According to r²SCAN on HSE06 geometries, Ti(Zr)–Si(Zr) in m-zirconium(IV) oxide (charge +1, spin 1/2, about C1 symmetry, nucleus: Zr with 7 O at 2.04 to 2.28 Å, 2.18 Å from the atom with the most spin) (remark: a lower, rearranged state exists) has a quadrupole interaction constant eQV_zz/h for zirconium-91 of -30.7 MHz and a Voronoi spin population of the atom of -0.003 electrons.